{"formula": "InZr4GeN2", "sg": "P-6m2", "case": "(11-20)-oriented surface, 4.9 Å thick", "xc": "HSE06", "remark": "doubtful: it includes the strain energy of another functional's geometry", "surface energy [J/m2]": 1.7}
{"formula": "thallium bismuth telluride Tl5BiTe4", "sg": "C2/m", "case": "(110)-oriented surface, 8.8 Å thick", "xc": "HISS", "remark": "doubtful: it includes the strain energy of another functional's geometry", "surface energy [J/m2]": 0.2}
{"formula": "Fe-Pt-Ni compound Fe4Pt3Ni", "sg": "P4/mmm", "case": "(110)-oriented surface, 5.6 Å thick", "xc": "EAM (force field)", "surface energy [J/m2]": 2.5}
{"formula": "La-Ir-Au-Ga compound LaIrAuGa2", "sg": "P4/nmm", "case": "(100)-oriented surface, 4.3 Å thick", "xc": "MACE-MPA-0 (machine-learned potential)", "surface energy [J/m2]": 0.8}
{"formula": "cesium ruthenium oxide Cs4RuO4", "sg": "C2/m", "case": "(010)-oriented surface, 13.2 Å thick", "xc": "MACE-MPA-0 (machine-learned potential)", "surface energy [J/m2]": 0.4}
{"formula": "Mg-Rh-Pt compound Mg3RhPt2", "sg": "P-3m1", "case": "(10-10)-oriented surface, 11.4 Å thick", "xc": "HSE06", "remark": "doubtful: it includes the strain energy of another functional's geometry", "surface energy [J/m2]": 1.9}
{"formula": "CsPb2F5", "sg": "I4/mmm", "case": "(100) surface, 11.8 Å film", "xc": "r²SCAN+rVV10", "remark": "doubtful: the cell's symmetry or starting geometry may have kept it from a lower structure", "surface energy [J/m2]": 0.4}
{"formula": "Ta-Fe-Zn compound Ta4FeZn", "sg": "P4/mcc", "case": "(101)-oriented surface, 3.9 Å thick", "xc": "PBEsol", "surface energy [J/m2]": 2.7}
{"formula": "Ag-Al compound Ag7Al3", "sg": "P-1", "case": "(001)-oriented surface, 14.0 Å thick", "xc": "EAM (force field)", "surface energy [J/m2]": 1.2}
{"formula": "barium tin oxide BaSn2O3", "sg": "Imma", "case": "(001)-oriented surface, 10.3 Å thick", "xc": "LAK", "remark": "doubtful: it includes the strain energy of another functional's geometry", "surface energy [J/m2]": 0.3}
{"formula": "Hf3N", "sg": "P6322", "case": "(11-20) surface, 8.3 Å film", "xc": "optPBE-vdW", "remark": "doubtful: it includes the strain energy of another functional's geometry", "surface energy [J/m2]": 2.6}
{"formula": "Zr-Au-Ag compound Zr2AuAg", "sg": "P4mm", "case": "(110)-oriented surface, 7.4 Å thick", "xc": "r²SCAN", "surface energy [J/m2]": 1.6}
{"formula": "Ni-Cu-Sn compound Ni3CuSn3", "sg": "Cm", "case": "(010)-oriented surface, 4.0 Å thick", "xc": "r²SCAN+rVV10", "surface energy [J/m2]": 1.3}
{"formula": "NiAu5In4", "sg": "C2/m", "case": "(010) surface, 8.0 Å film", "xc": "PBEsol", "surface energy [J/m2]": 0.8}
{"formula": "VMo6", "sg": "R-3m", "case": "(0001) surface, 12.6 Å film", "xc": "r²SCAN+SOC", "surface energy [J/m2]": 3.3}
{"formula": "RhAsS", "sg": "P213", "case": "(001)-oriented surface, 5.8 Å thick", "xc": "HSE06", "surface energy [J/m2]": 1.1}
{"formula": "lanthanum nickel germanide LaNi4Ge2", "sg": "I4/mcm", "case": "(101)-oriented surface, 13.1 Å thick", "xc": "optPBE-vdW", "remark": "doubtful: it includes the strain energy of another functional's geometry", "surface energy [J/m2]": 1.4}
{"formula": "Ni-Cu compound Ni3Cu7", "sg": "C2/m", "case": "(010)-oriented surface, 5.3 Å thick", "xc": "MACE-MPA-0 (machine-learned potential)", "surface energy [J/m2]": 1.6}
{"formula": "potassium lithium oxide KLiO", "sg": "Cmce", "case": "(001)-oriented surface, 9.6 Å thick", "xc": "PBEsol", "surface energy [J/m2]": 0.8}
{"formula": "Fe-Pt compound FePt2", "sg": "P-62m", "case": "(10-10)-oriented surface, 6.4 Å thick", "xc": "HSE06", "remark": "doubtful: it includes the strain energy of another functional's geometry", "surface energy [J/m2]": 1.8}
{"formula": "Li2TeS3", "sg": "P21/c", "case": "(001)-oriented surface, 3.8 Å thick", "xc": "PBEsol", "surface energy [J/m2]": 0.2}
{"formula": "Au3Sn4", "sg": "C2/m", "case": "(100) surface, 11.3 Å film", "xc": "HSE06", "remark": "doubtful: it includes the strain energy of another functional's geometry", "surface energy [J/m2]": 0.7}
{"formula": "hafnium zirconium gallium antimonide Hf3Zr3GaSb2", "sg": "P-62m", "case": "(10-10)-oriented surface, 19.5 Å thick", "xc": "HSE06", "remark": "doubtful: it includes the strain energy of another functional's geometry", "surface energy [J/m2]": 1.8}
{"formula": "lanthanum ruthenium germanide LaRuGe3", "sg": "I4mm", "case": "(100)-oriented surface, 8.8 Å thick", "xc": "HSE03+SOC", "remark": "doubtful: it includes the strain energy of another functional's geometry", "surface energy [J/m2]": 1.2}
{"formula": "Ta-W-Mo compound Ta6W5Mo", "sg": "Immm", "case": "(010)-oriented surface, 13.6 Å thick", "xc": "r²SCAN", "surface energy [J/m2]": 3.1}
{"formula": "Zr-V-Ru compound ZrV4Ru5", "sg": "P4/mmm", "case": "(110)-oriented surface, 6.3 Å thick", "xc": "r²SCAN+D3(BJ)", "surface energy [J/m2]": 3.0}
{"formula": "Zn2BeSTe2", "sg": "P63mc", "case": "(10-10)-oriented surface, 3.5 Å thick", "xc": "r²SCAN+rVV10+SOC", "remark": "doubtful: it includes the strain energy of another functional's geometry", "surface energy [J/m2]": 0.3}
{"formula": "BaTiO3", "sg": "C2/m", "case": "(001) surface, 6.0 Å film", "xc": "MACE-MPA-0 (machine-learned potential)", "surface energy [J/m2]": 0.8}
{"formula": "VPdS2", "sg": "P-6m2", "case": "(11-20) surface, 7.7 Å film", "xc": "LDA", "remark": "doubtful: it includes the strain energy of another functional's geometry", "surface energy [J/m2]": 1.4}
{"formula": "Mg2Cd3SSe4", "sg": "R3m", "case": "(11-20) surface, 8.4 Å film", "xc": "HISS", "remark": "doubtful: it includes the strain energy of another functional's geometry", "surface energy [J/m2]": 0.4}
{"formula": "FeCo5Ga6", "sg": "Immm", "case": "(001) surface, 12.0 Å film", "xc": "PBEsol", "surface energy [J/m2]": 1.9}
{"formula": "Zr2Ti3C5", "sg": "Immm", "case": "(010) surface, 8.9 Å film", "xc": "r²SCAN", "surface energy [J/m2]": 1.6}